free-standing α-Al2O3 in the corundum structure (R-3c, (01-12) slab, thickness = 8 cation layers), (hkl) relative to a 4.8 Å × 4.8 Å × 13.0 Å cell, 2 × 2 in-plane supercell, adsorbate-free, 2 Mg on Al sites with 1 V_O per 97 Å² cell, dopants in the slab's central layers by r2SCAN+rVV10 (remark: not checked against measurements) -> solution energy (taking up rock-salt MgO and giving off corundum) 1.666 eV per Mg, magnitude of the change on doping in the vacuum-level step 0.28 eV
a free-standing (001) film of 6 cation layers cut from monoclinic (P21/c) HfO2, 2×1 cell, bare, doped with 1 Mg for Hf and 1 O vacancy per 53 Å² cell, dopants in the outermost cation layer by LDA on r2SCAN+rVV10 geometries (remark: not checked against measurements) -> solution energy (taking up rock-salt MgO and giving off monoclinic HfO2) -0.315 eV per Mg, change on doping in the vacuum-level step (face near the dopants minus far face) -0.53 eV